First-principles data

Calculations on PdAuSb2 (space group P-3m1) with r²SCAN yield a volume of 22 Å³/atom. Calculations on Ni3Sn-type Ti₃In ((0001)-plane biaxial strain: -1%) with r²SCAN yield a volume of 18 Å³/atom. With PBEsol, we obtain for MgHfF6 (space group P-31c) a volume of 14 Å³/atom. Calculations on Cu₆PbWTe₈ (space group F4̄3m, No. 216) with PBEsol+U yield a volume of 27 Å³/atom.